First-principles data

Cd<sub>2</sub>MnS<sub>3</sub> (Imm2, no. 44) was studied in MACE-MPA-0 (machine-learned potential), where its B<sub>0</sub> equals 52 GPa.

Within PET-OMAD-S (machine-learned potential), Ta3WC4 (Pm-3m) is found to have a B<sub>0</sub> of 321 GPa.

LuThAl<sub>6</sub> (P-6m2, no. 187) was studied in PBEsol, where its B<sub>0</sub> equals 85 GPa.

Li<sub>2</sub>Pd<sub>7</sub>Pt<sub>5</sub>Cd<sub>2</sub> (I-42m, no. 121) was studied in PET-OMat-S (machine-learned potential), where its B<sub>0</sub> equals 148 GPa.

HfTiGe2Si2 (F222) was studied in PET-OMat-S (machine-learned potential), where its B<sub>0</sub> equals 121 GPa.

Within SevenNet-l3i5+D3(BJ) (machine-learned potential), In<sub>6</sub>Te<sub>3</sub>Se<sub>2</sub>S (Cm, no. 8) is found to have a B<sub>0</sub> of 21 GPa.

InGaN<sub>2</sub> (Cm, no. 8) was studied in GFN1-xTB (tight binding), where its B<sub>0</sub> equals 87 GPa.

Within PBE, Mg<sub>3</sub>ZnO<sub>4</sub> (P-43m, no. 215) is found to have a B<sub>0</sub> of 118 GPa.

Within PET-OMAD-S (machine-learned potential), TaVN<sub>2</sub> (P31m, no. 157) is found to have a B<sub>0</sub> of 289 GPa.

Within GFN1-xTB (tight binding), Ga<sub>3</sub>Al<sub>3</sub>AsP<sub>5</sub> (Cm, no. 8) is found to have a B<sub>0</sub> of 62 GPa.

Within LDA, Cd2HgCl6 (C2/m) is found to have a B<sub>0</sub> of 27 GPa.

TaNb<sub>2</sub>N<sub>5</sub> (Cmc2<sub>1</sub>, no. 36) was studied in MACE-MPA-0 (machine-learned potential), where its B<sub>0</sub> equals 198 GPa.

GaP was studied in r2SCAN, where its B<sub>0</sub> equals 91 GPa. Measurements on GaP (F-43m) find a bulk modulus of 88.7 GPa (zincblende).

Within MACE-MPA-0 (machine-learned potential), HfZr<sub>5</sub>N<sub>6</sub> (P-6m2, no. 187) is found to have a B<sub>0</sub> of 235 GPa.

Ga<sub>2</sub>AlP<sub>2</sub>As (P3m1, no. 156) was studied in PBEsol, where its B<sub>0</sub> equals 80 GPa.

Within PBEsol, ScGa3O6 (R3) is found to have a B<sub>0</sub> of 205 GPa.

HfNb2Zr3C3N3 (P31m) was studied in PBE, where its B<sub>0</sub> equals 251 GPa.

AlGa<sub>3</sub>H<sub>12</sub> (R-3m, no. 166) was studied in PBEsol, where its B<sub>0</sub> equals 33 GPa.

WAu (Pm-3m, no. 221) was studied in EAM (force field) (remark: doubtful: the cell is unstable against strain in DFT), where its B<sub>0</sub> equals 297 GPa.

CuAg<sub>3</sub>O<sub>2</sub> (R-3m, no. 166) was studied in MACE-MPA-0 (machine-learned potential), where its B<sub>0</sub> equals 64 GPa.

Within PET-OMat-S (machine-learned potential), Mn2Fe2Co (C2/m) is found to have a B<sub>0</sub> of 177 GPa.

zincblende SiSn was studied in rev-vdW-DF2, where its B<sub>0</sub> equals 54 GPa.

Within r2SCAN+rVV10, GaAlN<sub>2</sub> (P3m1, no. 156) is found to have a B<sub>0</sub> of 207 GPa.

ScIn<sub>6</sub>GaO<sub>12</sub> (R3, no. 146) was studied in MACE-MPA-0 (machine-learned potential), where its B<sub>0</sub> equals 156 GPa.